{"formula": "TaSi2 (tantalum disilicide)", "sg": "P6_222", "case": "diffusion of interstitial hydrogen, over-barrier hopping only, direction not stated", "xc": "r2SCAN + harmonic transition-state theory", "remark": "not checked against measurements", "ratio of deuterium's diffusivity to hydrogen's (100 °C)": 0.79, "ratio of deuterium's diffusivity to hydrogen's (400 °C)": 0.74, "ratio of deuterium's diffusivity to hydrogen's (800 °C)": 0.73}